First-principles data

Within HSE06 on r2SCAN geometries, an In atom (bonded to 4 O; 3.33 Å from the defect) at interstitial H (charge +1; as a hydroxyl; nearest metals In at 2.8 Å, In at 2.8 Å, Ga at 2.8 Å, In at 2.9 Å and Ga at 2.9 Å) in amorphous InGaZnO4 with a low mass density of 4.75 g cm⁻³ (remark: such values missed their lab check, which had only other elements; a learned potential made the glass) is found to have a ¹¹⁵In nuclear quadrupole coupling constant (C_Q) of -119 MHz.